DFT results

| Compound | Space group | Functional | Remark | Formation enthalpy [eV/atom] |
|---|---|---|---|---|
| Hf3ZrTe3S2Se3 | Cm | r2SCAN+D3(BJ) | - | -1.42 |
| HfNF | P-1 | PET-MAD-S 1.6 (machine-learned potential) | - | -2.74 |
| TaAsP | C2/m | PET-OMat-S (machine-learned potential) | - | -0.52 |
| Ge2SeS | Pmc21 | DFT (r2SCAN) | doubtful: it includes the strain energy of another functional's geometry | -0.22 |